Computed values

According to r2SCAN with semicore states, a Zn atom (bonded to 5 O at 1.95 to 2.35 Å) in InGaZnO4 (amorphous, low density, 4.75 g/cm³) (sample 6, generated by quenching, no defect introduced) (remark: such values missed their lab check; a learned potential made the glass) has a quadrupole coupling C_Q of ⁶⁷Zn of -21.7 MHz.